{"compound": "tetragonal AgCdCuSe4Si", "space_group": "I-4", "method": "r²SCAN", "lattice thermal conductivity in its best direction at 300 K by the Boltzmann equation in r2SCAN [W/(m K)]": 1.22}